With DD-PBE0 on HSE06 geometries, we obtain for La on Al's site next to Zn on Al's site in alpha-Al2O3 in R-3c (charge 0, spin 1/2, about C1 symmetry, nucleus: Al with 6 O at 1.80 to 1.98 Å, 1.97 Å from the atom with the most spin) (remark: the sign means little, as η is near 1) a ²⁷Al nuclear quadrupole coupling constant (NQCC) of 4.14 MHz.
With r2SCAN on HSE06 geometries, we obtain for Li on Al's site next to Sc on Al's site in wurtzite AlN in P63mc (charge +1, spin 3/2, about Cs symmetry, nucleus: Al with 4 N at 1.87 to 1.89 Å, 5.1 Å from the atom with the most spin, mean of 2 alike) a ²⁷Al nuclear quadrupole coupling constant (NQCC) of 3.27 MHz and a Voronoi spin population of the atom of -0.005 electrons.